DFT results

* RhNiZn2 (space group P4/mmm): hybrid DFT (HSE06) density of states N(E) averaged over approximately E_F ± 0.4 eV 0.252 states/eV per atom
* Zn3CuPt (space group C2/c): DFT (r2SCAN) density of states N(E) averaged over approximately E_F ± 0.4 eV 0.277 states/eV per atom
* WTa2Ge6 (space group C222): r2SCAN-L density of states N(E) averaged over approximately E_F ± 0.4 eV 0.317 states/eV per atom
* Ta2Nb4As3P3 (space group Imm2), neutral As vacancy (site 1 of 3), 48-atom cell: DFT (r2SCAN) density of states N(E) averaged over approximately E_F ± 0.4 eV 0.283 states/eV per atom